La2TcO6 (space group P21/c) by HSE06 => largest magnitude of the magnetisation integrated over one Tc-centred atomic sphere 0.51 μB
Ba2CrO4 (space group P21/c) by HSE06 => largest magnitude of the magnetisation integrated over one Cr-centred atomic sphere 1.50 μB
AgNb2O6 (space group P21/c) by HSE06 => largest magnitude of the magnetisation integrated over one Ag-centred atomic sphere 0.51 μB
Cu2Mg3(AsO4)3 (space group C2/c) by HSE06 => largest magnitude of the magnetisation integrated over one Cu-centred atomic sphere 0.75 μB